Computed values

r2SCAN gives HfZrGe2O8 (Pmmm) an effective mass of electrons of 0.28 mₑ.
PBE+D3 predicts that InAlN2 (R3m) (+1.6% uniaxial strain along [0001]) has an effective mass of electrons of 0.10 mₑ.
When SiO2 (amorphous) is measured, the electron mass is 0.5 m_e (film, tunnelling effective mass, thermally grown thin oxide, Fowler-Nordheim tunnelling). GLLB-SC predicts that SiO2 (No. 180) (-3% isotropic strain within the (10-10) plane) has an effective mass of electrons of 0.57 mₑ.
PBEsol predicts that ordered MgSn0.5Ge0.5O3 (No. 146) has an effective mass of electrons of 0.32 mₑ.